{"formula": "bare Mo(110)", "case": "reaction [C6H5N]H* + InCp → [C6H5N]In* + CpH (InCp = (cyclopentadienyl)indium) at a full inhibitor layer of aniline (bound by aniline → C6H6N* + ½ H2; 2.6 per nm²), 1.54 nm² cell", "xc": "r²SCAN+rVV10", "remark": "not checked against measurements", "final-state energy with products adsorbed, relative to reactants at infinite separation [eV]": 0.39, "reaction energy between isolated reactants and isolated products [eV]": 0.92}
{"formula": "bare ruthenium(0001)", "case": "reaction Ru(tmm)(CO)3 → Ru(tmm)(CO)3* (between the inhibitors; Ru(tmm)(CO)3 = tricarbonyl(trimethylenemethane)ruthenium) at a full inhibitor layer of (dimethylamino)dimethyl(octyl)silane (bound by SiMe2(nOct)(NMe2) → SiC12H28N* + ½ H2; 1.9 per nm²), less one molecule per cell,, supercell area of 1.57 nm²", "xc": "optB88-vdW//r²SCAN+rVV10", "remark": "not checked against measurements; the reference layer relaxed to a lower form", "final-state energy with products adsorbed, relative to reactants at infinite separation [eV]": -2.57}